Ba1 Mo1 O8 Sr2 Ti1 (#160) by DFT-PBEsol (remark: doubtful: the cell and its end members may not have kept one structure) => energy of mixing from Ba3TiMoO8 and Sr3TiMoO8 in the R3m structure 8.370 meV/atom